Within r²SCAN on r²SCAN+rVV10 geometries, a surface Co atom (bonded to 9 Co, and to 2 Si of the adsorbate; 0.1 Å above the adsorbate-free surface's top heavy atom) beside reacted Si2Cl6 (split into Cl3Si2 (on Co) and 3 × Cl (on Co)) on bare Co(0001) slab (adsorbed at an areal density of 1.19/nm²) (remark: other products may be lower) is found to have a Bader charge of Co (ground state) of -0.25 e, a Bader charge of Co (with the core hole, counting its charge) of -0.24 e, a local spin moment of Co (ground state) of 1.32 μB and a local spin moment of Co (with the core hole) of 0.24 μB. Within r2SCAN, migration of the Co interstitial in TiN (Fm-3m) is found to have a Bader charge of Co (in the lowest state) of 0.32 e, a magnetic moment of Co (in the lowest state) of 0.0 μB, a relaxation volume (in the lowest state) of 15.3 Å³, a shortest Co-N distance (in the lowest state) of 1.92 Å and a shortest Co-Ti distance (in the lowest state) of 2.14 Å. Vacancy-mediated migration of Co in Ta (Im-3m) (occupying the Ta lattice site, associated with a missing Ta atom) was studied in r2SCAN, where its Bader charge of Co (in the lowest state) equals -0.96 e, its magnetic moment of Co (in the lowest state) equals 1.31 μB, its relaxation volume (in the lowest state) equals -15.2 Å³ and its shortest Co-Ta distance (in the lowest state) equals 2.77 Å. a single interstitial Co atom in a-SiOCN:H with 11% H (charge state q = 0, lowest-energy site per supercell, averaged over supercells) was studied in r2SCAN (remark: the glass is a bond-switching model), where its Bader charge of Co equals 0.23 e and its net spin moment equals 1 μB.